Calculated properties

We ran PBEsol ΔSCF on r2SCAN+rVV10 geometries on a surface Ti atom (bonded to 5 N, and to O of the adsorbate; 0.5 Å above the adsorbate-free surface's top heavy atom) beside adsorbed atomic O on pristine TiN (100) facet (at a coverage of 0.86/nm²) (remark: its lab check passed, but had no case like this; its calibration, in a metal, may not carry over; a bond of the surface opens) and found that its Ti 2p3/2 BE (vs. EF, one-point calibration to experiment) is 454.98 eV.
We ran r2SCAN ΔSCF on r2SCAN+rVV10 geometries on a surface Ti atom (bonded to 8 Si, and to S of the adsorbate; level with the adsorbate-free surface's top heavy atom) beside intact adsorbed thiophene on pristine C54 TiSi2(001) (at a coverage of 0.64/nm²) (remark: its lab check passed, but had no case like this; the thin slab distorts; the surface is metastable, as it has a lower form; its calibration, in a metal, may not carry over) and found that its Ti 2p3/2 BE (vs. EF, one-point calibration to experiment) is 453.87 eV.